{"compound": "silver(II) oxide", "space_group": "P4_2/mmc", "expt.": "Ag2O2 (P21/c): formation enthalpy = -5.8 kcal/mol (298 K)", "method": "DFT (LDA)", "enthalpy of formation [eV per atom]": -0.3}
{"compound": "FeCoPtRh", "space_group": "Pmmm", "method": "DFT-PBEsol", "enthalpy of formation [eV per atom]": -0.1}